Simulation summary

According to DFT-PBEsol, TiVO₄ in I4₁md (biaxial ε_∥ = +0.75%, (001) plane) has a magnetic moment of 0.2 μB per atom.

According to PET-MAD-S 1.6 (machine-learned potential), BeZnO₂ in P3m1 (+1.5% biaxial strain parallel to (0001), zero out-of-plane strain) has an energy relative to the unstrained cell of 4.379 meV/atom and a mean in-plane stress, positive in tension of 4.891 GPa.

At the DFT-PBEsol level, Ba₃ZrTi₂O₉ in Pmm2 shows an electron effective mass of 0.71 electron masses.

At the DFT (LDA) level, fluorite-type nickel disilicide (-2% strain applied along the [110] axis) shows a density of states within about 0.2 eV of the Fermi level of 0.294 states/eV per atom and a mean Fermi velocity of 6.567 10⁵ m/s.

According to LAK, TiMoAlC in P6̄m2 has a density of states within about 0.2 eV of the Fermi level of 0.499 states/eV per atom.

According to PET-OMat-S (machine-learned potential), hafnium nickel tin half-Heusler has a longitudinal speed of sound in a polycrystal of 4.767 km/s, a transverse speed of sound in a polycrystal of 2.739 km/s and an elastic Debye temperature of 339.7 K.

At the PET-OMat-S (machine-learned potential) level, cesium germanium trichloride in R3m shows a volume of 34 Å³ per atom.

At the DFT-PBEsol level, CoMn in R3̄m (remark: doubtful) shows a density of states within about 0.2 eV of the Fermi level of 1.684 states/eV per atom, a mean Fermi velocity of 3.188 10⁵ m/s and a largest spin moment on one atom of 0.000 μB.